Simulation summary

* HfS2 (P-3m1) with As on 5.56% of the S sites (1.7×10²¹ cm⁻³), bulk layered crystal, periodic array of neutral dopants, at the undoped r2SCAN+rVV10 lattice, no spin-orbit coupling: TASK on r2SCAN+rVV10 geometries (remark: not checked against measurements; its carriers are neither clearly free nor bound; the valence band edge is ill-defined) calculated band center of the minority-spin As p states within the gap relative to E_VBM 0.24 eV, calculated lower band edge of the minority-spin As p defect band within the gap, above E_V -0.20 eV, calculated E_top of the minority-spin As p gap level − E_VBM 0.87 eV, fractional occupation of the minority-spin As p level within the gap 68 %, As character of the minority-spin As p level in the band gap 34 %